First-principles data

At the DFT-HSE06 level, Pt on Zn's site in wurtzite ZnO [P63mc] (charge -1, spin 1/2, about Cs symmetry, nucleus: Pt with 3 O at 2.04 to 2.29 Å and 2 Zn at 2.67 to 2.68 Å, part of the defect and with the most spin) (remark: transition-metal guests' couplings missed their lab check; the orbital term is left out, and may be large) shows an axial ¹⁹⁵Pt hyperfine coupling b (A∥ = a + 2b) of -188 MHz.

According to r2SCAN on HSE06 geometries, Pt_Si in 4H-SiC [P63mc, #186] (4H polytype, charge -1, spin 3/2, on the hexagonal site of Si, about C3v symmetry, nucleus: Pt with 4 C at 2.07 to 2.09 Å, part of the defect and with the most spin) (remark: transition-metal guests' couplings missed their lab check; the orbital term is left out, and may be large; in a test radical the isotropic part was over 25% off the all-electron value) has an axial ¹⁹⁵Pt hyperfine coupling b (A∥ = a + 2b) of -6.50 MHz.